DFT results

formula	space group	method	result
Ca3MnNb3N8 (calcium manganese niobium nitride)	R-3m	r²SCAN	field gradient Vzz (Ca) -3.66 ×10²¹ V/m²; field gradient's asymmetry (Ca) 0.01; quadrupole coupling size (Ca) 3.61 MHz; highest NQR line (Ca) 0.774 MHz; field gradient Vzz (Mn) -1.98 ×10²¹ V/m²; field gradient's asymmetry (Mn) 0.00
Pt7InSi2 (platinum indium silicide)	I4/mmm	r²SCAN	field gradient Vzz (In) 1.75 ×10²¹ V/m²; field gradient's asymmetry (In) 0.00; quadrupole coupling size (In) 32.6 MHz; highest NQR line (In) 5.44 MHz; field gradient Vzz (Si) 0.41 ×10²¹ V/m²; field gradient's asymmetry (Si) 0.00
C2KO6Yb	C2/c	r²SCAN	field gradient Vzz (K) 0.85 ×10²¹ V/m²; field gradient's asymmetry (K) 0.50; quadrupole coupling size (K) 1.24 MHz; highest NQR line (K) 0.648 MHz; field gradient Vzz (C) 2.85 ×10²¹ V/m²; field gradient's asymmetry (C) 0.28
Ba2PbTeO6	C2/m	r²SCAN	field gradient Vzz (Te) -0.38 ×10²¹ V/m²; field gradient's asymmetry (Te) 0.39
Ca-La-Pd-Cu compound CaLaPd2Cu2	P-3m1	r²SCAN	field gradient Vzz (Cu) 5.12 ×10²¹ V/m²; field gradient's asymmetry (Cu) 0.00; quadrupole coupling size (Cu) 27.2 MHz; highest NQR line (Cu) 13.6 MHz
MnZr2N3	Immm	r²SCAN	field gradient Vzz (Mn) -7.55 ×10²¹ V/m²; field gradient's asymmetry (Mn) 0.36; quadrupole coupling size (Mn) 60.2 MHz; highest NQR line (Mn) 17.6 MHz; field gradient Vzz (Zr) -5.27 ×10²¹ V/m²; field gradient's asymmetry (Zr) 0.15
Rb5Au2I (rubidium gold iodide)	I4/mcm	r²SCAN	field gradient Vzz (I) 4.91 ×10²¹ V/m²; field gradient's asymmetry (I) 0.00; quadrupole coupling size (I) 81.6 MHz; highest NQR line (I) 24.5 MHz
Zr3TaSi2 (zirconium tantalum silicide)	Fmm2	r²SCAN	field gradient Vzz (Ta) -4.71 ×10²¹ V/m²; field gradient's asymmetry (Ta) 0.58; quadrupole coupling size (Ta) 361 MHz; highest NQR line (Ta) 74.7 MHz; field gradient Vzz (Si) 4.46 ×10²¹ V/m²; field gradient's asymmetry (Si) 0.01
Rb3TlW2S8 (rubidium thallium tungsten sulfide)	P-3m1	r2SCAN+rVV10	field gradient Vzz (Tl) -5.30 ×10²¹ V/m²; field gradient's asymmetry (Tl) 0.00; field gradient Vzz (W) -5.37 ×10²¹ V/m²; field gradient's asymmetry (W) 0.00
FeOTe	Pmma	r2SCAN+rVV10	field gradient Vzz (Te) -48.8 ×10²¹ V/m²; field gradient's asymmetry (Te) 0.38
Sc2CoSi2 (scandium cobalt silicide)	C2/m	r²SCAN	field gradient Vzz (Co) 4.40 ×10²¹ V/m²; field gradient's asymmetry (Co) 0.77; quadrupole coupling size (Co) 44.7 MHz; highest NQR line (Co) 8.96 MHz
Cr-Mn-Ru compound CrMnRu	Imma	r²SCAN	field gradient Vzz (Cr) -3.86 ×10²¹ V/m²; field gradient's asymmetry (Cr) 0.43; quadrupole coupling size (Cr) 14.0 MHz; highest NQR line (Cr) 7.22 MHz; field gradient Vzz (Mn) -3.67 ×10²¹ V/m²; field gradient's asymmetry (Mn) 0.12
CsRbRe2O8	R-3m	r²SCAN	field gradient Vzz (Cs) -0.35 ×10²¹ V/m²; field gradient's asymmetry (Cs) 0.06; quadrupole coupling size (Cs) 0.029 MHz; highest NQR line (Cs) 0.006 MHz; field gradient Vzz (Rb) -7.75 ×10²¹ V/m²; field gradient's asymmetry (Rb) 0.00
Sc-Pd-Au compound ScPd2Au2	C2/m	r²SCAN	field gradient Vzz (Sc) -0.49 ×10²¹ V/m²; field gradient's asymmetry (Sc) 0.53; quadrupole coupling size (Sc) 2.63 MHz; highest NQR line (Sc) 0.547 MHz
Sc-Ag-Al compound ScAg6Al6	Immm	r²SCAN	field gradient Vzz (Sc) -0.90 ×10²¹ V/m²; field gradient's asymmetry (Sc) 0.39; quadrupole coupling size (Sc) 4.77 MHz; highest NQR line (Sc) 1.01 MHz
W-Ni-Rh compound WNi6Rh2	C2/m	r²SCAN	field gradient Vzz (W) 7.65 ×10²¹ V/m²; field gradient's asymmetry (W) 0.01; field gradient Vzz (Rh) -3.45 ×10²¹ V/m²; field gradient's asymmetry (Rh) 0.16
Ag2Al2SSe3	C2	r²SCAN	field gradient Vzz (Ag) 5.16 ×10²¹ V/m²; field gradient's asymmetry (Ag) 0.45; field gradient Vzz (Al) -0.21 ×10²¹ V/m²; field gradient's asymmetry (Al) 0.34; quadrupole coupling size (Al) 0.760 MHz; highest NQR line (Al) 0.223 MHz
La10Sn3As3	P-62m	r²SCAN	field gradient Vzz (Sn) 6.21 ×10²¹ V/m²; field gradient's asymmetry (Sn) 0.06; field gradient Vzz (As) 4.43 ×10²¹ V/m²; field gradient's asymmetry (As) 0.88; quadrupole coupling size (As) 33.3 MHz; highest NQR line (As) 18.7 MHz
Ca-Mg-Au-Ga compound CaMgAu2Ga	I-4m2	r²SCAN	field gradient Vzz (Ca) 2.36 ×10²¹ V/m²; field gradient's asymmetry (Ca) 0.00; quadrupole coupling size (Ca) 2.33 MHz; highest NQR line (Ca) 0.500 MHz; field gradient Vzz (Mg) -0.12 ×10²¹ V/m²; field gradient's asymmetry (Mg) 0.00
Sr3Ga2Ge4 (strontium gallium germanide)	C2/m	r²SCAN	field gradient Vzz (Ga) 5.73 ×10²¹ V/m²; field gradient's asymmetry (Ga) 0.89; quadrupole coupling size (Ga) 23.7 MHz; highest NQR line (Ga) 13.3 MHz
CaCoO3 (calcium cobalt oxide)	C2/c	r2SCAN+U	field gradient Vzz (Ca) 1.94 ×10²¹ V/m²; field gradient's asymmetry (Ca) 0.59; quadrupole coupling size (Ca) 1.92 MHz; highest NQR line (Ca) 0.396 MHz; field gradient Vzz (Co) 10.0 ×10²¹ V/m²; field gradient's asymmetry (Co) 0.08
ScUS3 (scandium uranium sulfide)	Cmcm	r²SCAN	field gradient Vzz (Sc) -1.18 ×10²¹ V/m²; field gradient's asymmetry (Sc) 0.21; quadrupole coupling size (Sc) 6.29 MHz; highest NQR line (Sc) 1.34 MHz
Y3ZnGa3Ge2 (yttrium zinc gallium germanide)	P-62m	r²SCAN	field gradient Vzz (Ga) -3.62 ×10²¹ V/m²; field gradient's asymmetry (Ga) 0.44; quadrupole coupling size (Ga) 15.0 MHz; highest NQR line (Ga) 7.73 MHz; field gradient Vzz (Ge) -11.0 ×10²¹ V/m²; field gradient's asymmetry (Ge) 0.00
Ca-Sn-Bi compound Ca2SnBi5	Cmmm	r2SCAN+rVV10	field gradient Vzz (Ca) -0.09 ×10²¹ V/m²; field gradient's asymmetry (Ca) 0.02; quadrupole coupling size (Ca) 0.087 MHz; highest NQR line (Ca) 0.019 MHz; field gradient Vzz (Sn) 10.9 ×10²¹ V/m²; field gradient's asymmetry (Sn) 0.04
Zr3Ti2Ga3	P63/mcm	r²SCAN	field gradient Vzz (Zr) -5.41 ×10²¹ V/m²; field gradient's asymmetry (Zr) 0.26; quadrupole coupling size (Zr) 23.0 MHz; highest NQR line (Zr) 6.81 MHz; field gradient Vzz (Ti) -2.10 ×10²¹ V/m²; field gradient's asymmetry (Ti) 0.00
C9H7BN10	P-1	r2SCAN+rVV10	field gradient Vzz (B) 0.42 ×10²¹ V/m²; field gradient's asymmetry (B) 0.79; quadrupole coupling size (B) 0.416 MHz; highest NQR line (B) 0.229 MHz
Ni8Sn2Sb	Immm	r²SCAN	field gradient Vzz (Sn) -8.75 ×10²¹ V/m²; field gradient's asymmetry (Sn) 0.15; field gradient Vzz (Sb) -5.87 ×10²¹ V/m²; field gradient's asymmetry (Sb) 0.35; quadrupole coupling size (Sb) 77.1 MHz; highest NQR line (Sb) 22.6 MHz
GaGeSb	R-3m	r2SCAN+rVV10	field gradient Vzz (Ga) -5.00 ×10²¹ V/m²; field gradient's asymmetry (Ga) 0.00; quadrupole coupling size (Ga) 20.7 MHz; highest NQR line (Ga) 10.3 MHz; field gradient Vzz (Ge) 0.39 ×10²¹ V/m²; field gradient's asymmetry (Ge) 0.00
Ba2Ca3Si7 (barium calcium silicide)	P-62m	r²SCAN	field gradient Vzz (Ba) -4.06 ×10²¹ V/m²; field gradient's asymmetry (Ba) 0.00; quadrupole coupling size (Ba) 23.2 MHz; highest NQR line (Ba) 11.6 MHz; field gradient Vzz (Ca) 0.36 ×10²¹ V/m²; field gradient's asymmetry (Ca) 0.75
C15H16INO	P-1	r2SCAN+rVV10	field gradient Vzz (O) 16.7 ×10²¹ V/m²; field gradient's asymmetry (O) 0.58; quadrupole coupling size (O) 10.3 MHz; highest NQR line (O) 2.93 MHz; field gradient Vzz (N) -3.17 ×10²¹ V/m²; field gradient's asymmetry (N) 0.20
K2LiInMo3O12	P21	r²SCAN	field gradient Vzz (Li) 0.082 ×10²¹ V/m²; field gradient's asymmetry (Li) 0.77; quadrupole coupling size (Li) 0.079 MHz; highest NQR line (Li) 0.043 MHz; field gradient Vzz (In) 2.27 ×10²¹ V/m²; field gradient's asymmetry (In) 0.69
Fe3Co4Ge (iron cobalt germanide)	P4/mmm	r²SCAN	field gradient Vzz (Co) 0.55 ×10²¹ V/m²; field gradient's asymmetry (Co) 0.69; quadrupole coupling size (Co) 5.56 MHz; highest NQR line (Co) 1.13 MHz; field gradient Vzz (Ge) 0.77 ×10²¹ V/m²; field gradient's asymmetry (Ge) 0.00